[r2SCAN on r2SCAN+rVV10 geometries] amorphous Ga2O3, one triplet O2 molecule, at one cell's bottleneck, centred 1.44 Å from the nearest atom of the undisturbed glass, closest contact O to Ga 2.16 Å (remark: not checked against measurements; a learned potential made the glass; bonds of the glass change; the search can miss sites where the gas takes an electron or reacts; the gas only turns or shifts at the saddle; the gas is partly an ion, which semilocal DFT favours; some of the gas's spin passes to the glass; the barrier is only a lower bound for its path; a lower path may be missing): activation energy for permeation, from the gas phase to the top of the easiest path through the glass = 3.84 eV, bottleneck energy of the easiest diffusion path through the glass, relative to the most stable site = 3.56 eV
[r2SCAN+rVV10] amorphous Al3O3N, one Ne atom, at one cell's bottleneck, centred 1.84 Å from the nearest atom of the undisturbed glass, closest contact Ne to Al 2.04 Å (remark: not checked against measurements; a learned potential made the glass; bonds of the glass change; what the saddle joins is unconfirmed; the barrier is only a lower bound for its path): activation energy for permeation, from the gas phase to the top of the easiest path through the glass = 2.94 eV, bottleneck energy of the easiest diffusion path through the glass, relative to the most stable site = 2.34 eV, change in the permeation barrier due to zero-point motion = 0.05 eV
[r2SCAN on r2SCAN+rVV10 geometries] MgAl2O4 glass, one Kr atom, at one cell's bottleneck, in a ring of 4 Al, 2 Mg and 6 O atoms, centred 1.55 Å from the nearest atom of the undisturbed glass, closest contact Kr to Al 2.59 Å (remark: not checked against measurements; a learned potential made the glass; bonds of the glass change; a lower path may be missing): activation energy for permeation, from the gas phase to the top of the easiest path through the glass = 5.58 eV, bottleneck energy of the easiest diffusion path through the glass, relative to the most stable site = 4.23 eV
[rev-vdW-DF2 on r2SCAN+rVV10 geometries] amorphous Zr2Al2O7, one H2 molecule, at one cell's bottleneck, centred 1.78 Å from the nearest atom of the undisturbed glass, closest contact H to O 1.82 Å (remark: not checked against measurements; a learned potential made the glass; for the intact gas, which may also react with the glass; the gas only turns or shifts at the saddle): activation energy for permeation, from the gas phase to the top of the easiest path through the glass = 2.29 eV, bottleneck energy of the easiest diffusion path through the glass, relative to the most stable site = 2.18 eV